{"formula": "zircon-type VGdO4", "case": "substitutional Ag impurity at the vanadium site (Ag_V), 1 out of 6", "xc": "r²SCAN", "total magnetization of the cell [μ_B]": 44, "largest single-site spin moment (m_max) [μ_B]": 6.937}
{"formula": "TiMnO4", "sg": "P2/c", "case": "neutral Mn vacancy, 24-atom cell", "xc": "PBEsol+U", "remark": "not the ground state", "total magnetization of the cell [μ_B]": 5, "largest single-site spin moment (m_max) [μ_B]": 2.930}
{"formula": "hexagonal WO3", "sg": "No. 185", "case": "substitutional N impurity at the O site (N_O) (next to 1 W), 1 out of 18", "xc": "PBEsol", "total magnetization of the cell [μ_B]": 1, "largest single-site spin moment (m_max) [μ_B]": 0.420}
{"formula": "trigonal Ge5C", "sg": "No. 164", "case": "neutral native C interstitial (C_i), 36-atom supercell", "xc": "HSE06", "remark": "doubtful", "total magnetization of the cell [μ_B]": 0.000}
{"formula": "CuInCl4", "sg": "I-4", "case": "neutral Cu vacancy, 30-atom cell", "xc": "WC", "total magnetization of the cell [μ_B]": 1, "largest single-site spin moment (m_max) [μ_B]": 0.178}
{"formula": "tetragonal BiMgBaF", "sg": "No. 129", "case": "substitutional Ag impurity at the Mg site (Ag_Mg), 1 out of 8", "xc": "PBEsol", "remark": "doubtful", "total magnetization of the cell [μ_B]": 0.997}
{"formula": "monoclinic As2Te3", "case": "substitutional vanadium impurity at the As site (6-fold site), 1 out of 12", "xc": "r2SCAN+rVV10", "total magnetization of the cell [μ_B]": 2, "largest single-site spin moment (m_max) [μ_B]": 2.080}
{"formula": "zinc-blende BeS", "case": "substitutional Sb impurity at the S site (Sb_S), 1 out of 27", "xc": "LDA", "remark": "doubtful: the moment doesn't fit the electron count, so bands are partly filled on this k-mesh", "total magnetization of the cell [μ_B]": 0.704, "largest single-site spin moment (m_max) [μ_B]": 0.157}
{"formula": "SbBO3", "case": "Zn substituting for Sb in a sheet, 1 in 6", "xc": "BEEF-vdW", "remark": "doubtful", "total magnetization of the cell [μ_B]": 0.167, "largest single-site spin moment (m_max) [μ_B]": 0.034}
{"formula": "UV2O6", "sg": "P-31m", "case": "neutral Kr interstitial, 27-atom cell", "xc": "r²SCAN", "total magnetization of the cell [μ_B]": 10, "largest single-site spin moment (m_max) [μ_B]": 1.666}
{"formula": "Ba3InSe4Cl", "sg": "I4/mcm", "case": "neutral Cl vacancy, 36-atom cell", "xc": "N12", "remark": "doubtful: the result may owe much to the strain of another method's geometry", "total magnetization of the cell [μ_B]": 0.249, "largest single-site spin moment (m_max) [μ_B]": 0.005}
{"formula": "Rb4AuICl2", "sg": "P2/m", "case": "S substituting for Cl (site 2 of 2), 1 in 8", "xc": "N12", "total magnetization of the cell [μ_B]": 1.003}